DFT results

abstraction reaction Al(CH3)2Cl + H → Al(CH2)(CH3)Cl + H2 in the gas phase | transition-state theory with Eckart tunneling on r2SCAN-D4//ωB97X-D3(BJ) | log10 k_HPL at 100 °C (k in cm³/molecule/s): -11.1 | log10 k_HPL at 200 °C (k in cm³/molecule/s): -11.0 | log10 k_HPL at 300 °C (k in cm³/molecule/s): -10.9 | log10 k_HPL at 400 °C (k in cm³/molecule/s): -10.8
Pb(OH)3 + OH dissociation channel of the isolated Pb(OH)4 molecule | r2SCAN-D4//ωB97X-D3(BJ) (remark: not checked against measurements) | BDE at 0 K: 2.25 eV
the aqueous cleavage of the Si-O bond of Si(OSiH3)2(OH)-OSiH3 (a cluster model of SiO2) by H3PO4 with H3O⁺, 3 further explicit waters, etchant at 1 mol/L, its parts already together, associative path | ωB97M-V/C-PCM//B3LYP-D4 (remark: this method missed its lab check) | ΔG‡ at 25 °C (maximum rise in G from the reactants or any prior minimum): 76.3 kJ/mol | log10(k_Eyring/s⁻¹) per bond at 25 °C with 1 mol/L pre-associated etchant: -0.6
gas-phase EI fragmentation pathway TiCl3(NCO) + e⁻ → [TiCl3]⁺ + NCO + 2e⁻ | ωB97M-V//ωB97X-D3(BJ) (remark: not checked against measurements) | Eth (thermochemical, 0 K): 12.93 eV